Simulation summary

Mg₆AgGa₂ (P-62m) by HISS => C33 64.93 GPa, C44 21.95 GPa, Poisson's ratio ν_H in the Hill approximation 0.260, longitudinal wave velocity of the polycrystalline aggregate 4.920 km s⁻¹, isotropic aggregate V_S 2.800 km s⁻¹, Debye temperature (elastic) 341.5 K